[G0W0 with the Wannier-Mott model (from r²SCAN)] KBaBiWO6 (F-43m) (remark: with the binding by the Wannier-Mott model): calculated optical energy gap from BSE on top of G0W0 = 3.20 eV, G0W0-BSE energy of the first direct exciton = 3.20 eV
[G0W0 with the Wannier-Mott model (from r²SCAN)] HgMg26Se27 (Fm-3m) (remark: with the binding by the Wannier-Mott model): calculated optical energy gap from BSE on top of G0W0 = 2.59 eV
[G0W0 with the Wannier-Mott model (from r²SCAN)] tetragonal rutile SnO2 (remark: with the binding by the Wannier-Mott model): calculated optical energy gap from BSE on top of G0W0 = 3.16 eV, G0W0-BSE energy of the first direct exciton = 3.16 eV; vs measured: band gap = 3.5 eV (rutile)
[G0W0 with the Bethe-Salpeter equation (from r²SCAN)] BaGa(BO3)F2 (P63/m) (remark: estimated for the indirect exciton, with the direct one at 8.17 eV): calculated optical energy gap from BSE on top of G0W0 = 7.78 eV
[G0W0 with the Bethe-Salpeter equation (from r²SCAN)] Rb2NaZn2H5C4O14 (P21/c): calculated optical energy gap from BSE on top of G0W0 = 5.89 eV, G0W0-BSE energy of the first direct exciton = 5.89 eV, calculated binding energy of the exciton associated with the optical gap = 1.88 eV
[G0W0 with the Wannier-Mott model (from r²SCAN)] cubic spinel In2ZnO4 (remark: with the binding by the Wannier-Mott model): calculated optical energy gap from BSE on top of G0W0 = 3.12 eV, G0W0-BSE energy of the first direct exciton = 3.16 eV
[G0W0 with the Bethe-Salpeter equation (from r²SCAN)] In2Ti2O7 (C2/m): calculated optical energy gap from BSE on top of G0W0 = 4.64 eV, G0W0-BSE energy of the first direct exciton = 4.64 eV, calculated binding energy of the exciton associated with the optical gap = 0.58 eV
[G0W0 with the Bethe-Salpeter equation (from r²SCAN)] La2O2Te (I4/mmm) (remark: estimated for the indirect exciton, with the direct one at 3.68 eV): calculated optical energy gap from BSE on top of G0W0 = 3.09 eV
[G0W0 with the Bethe-Salpeter equation (from r²SCAN)] Mg4ZnO5 (C2/m) (remark: estimated for the indirect exciton, with the direct one at 6.43 eV): calculated optical energy gap from BSE on top of G0W0 = 5.89 eV
[G0W0 with the Bethe-Salpeter equation (from r²SCAN)] Sn3BaO4 (P21/c): calculated optical energy gap from BSE on top of G0W0 = 2.22 eV, G0W0-BSE energy of the first direct exciton = 2.29 eV, calculated binding energy of the exciton associated with the optical gap = 0.34 eV
[G0W0 with the Bethe-Salpeter equation (from r²SCAN)] CaSbO3 (R3) (remark: estimated for the indirect exciton, with the direct one at 3.54 eV): calculated optical energy gap from BSE on top of G0W0 = 3.21 eV
[G0W0 with the Bethe-Salpeter equation (from r²SCAN)] HfSe2Br2 (C2/m): calculated optical energy gap from BSE on top of G0W0 = 2.12 eV, G0W0-BSE energy of the first direct exciton = 2.14 eV, calculated binding energy of the exciton associated with the optical gap = 0.39 eV
[G0W0 with the Bethe-Salpeter equation (from r²SCAN)] karrooite (Ti2MgO5): calculated optical energy gap from BSE on top of G0W0 = 4.25 eV, G0W0-BSE energy of the first direct exciton = 4.30 eV, calculated binding energy of the exciton associated with the optical gap = 0.67 eV; vs measured: band gap = 3.4 eV (pseudobrookite)